Calculated properties

r²SCAN gives a sulfur substitutional on oxygen (S_O) (next to 2 Ti) in orthorhombic perovskite BaTiO3 (1 in 24) a substitution energy of 4.0 eV.
GGA-PBEsol predicts that a zinc substitutional on copper (Zn_Cu) in CuSbF6 in P-31c (1 in 6) has a substitution energy of -2.0 eV.
r2SCAN+D3(BJ) gives a chlorine substitutional on oxygen (Cl_O) in Bi2O2Te in I4/mmm (1 in 10) a substitution energy of 2.4 eV.
r2SCAN+SOC predicts that Sb substituting for Sn in RhSn2 in Fm-3m (1 in 16) has a substitution energy of 0.0 eV.
r2SCAN+rVV10 gives a hydrogen substitutional on germanium (H_Ge) (site 3 of 3) in Sn3Ge3Si8 in R3m (1 in 9) a substitution energy of 2.0 eV.
r²SCAN predicts that Zn substituting for Ga (site 2 of 2) in InGaP2 in P1 (1 in 8) has a substitution energy of 1.0 eV.
r²SCAN predicts that a boron substitutional on carbon (B_C) (site 4 of 4) in GeSi3C3Sn in C2 (1 in 12) has a substitution energy of 0.3 eV.
r2SCAN+SOC predicts that Bi substituting for P in TaP in I41md (1 in 18) (remark: doubtful: it includes the strain energy of another functional's geometry) has a substitution energy of 4.6 eV.
r2SCAN+rVV10 predicts that a copper substitutional on gallium (Cu_Ga) in La4Ga2Al in R-3m (1 in 8) has a substitution energy of 1.1 eV.
MACE-MPA-0 (machine-learned potential) predicts that a germanium substitutional on oxygen (Ge_O) (site 3 of 5) in monoclinic Y2O3 in C2/m (1 in 27) has a substitution energy of 8.9 eV.
r²SCAN predicts that a gallium substitutional on tin (Ga_Sn) (site 3 of 6) in Sn6Ge3Si5 in Cm (1 in 18) has a substitution energy of -0.4 eV.
HSE gives a zinc substitutional on gallium (Zn_Ga) (4-fold site) in Ca2Ir4Ga3Al in P-4m2 (1 in 12) a substitution energy of 0.9 eV.
GGA-PBEsol predicts that a vanadium substitutional on hafnium in Ba2HfTe4 in P2_1/m (1 in 4) has a substitution energy of 1.7 eV.
r2SCAN+D4 gives a phosphorus substitutional on tellurium (P_Te) in B3 MgTe (1 in 16) a substitution energy of 2.4 eV.
GAM gives Cd substituting for Mg in Mg2Sc2Ir4B in I4/mmm (1 in 8) (remark: doubtful: it includes the strain energy of another functional's geometry) a substitution energy of 0.6 eV.
rVV10 gives Ru substituting for Ge in GeBi4Te7 in P-3m1 (1 in 4) a substitution energy of 1.2 eV.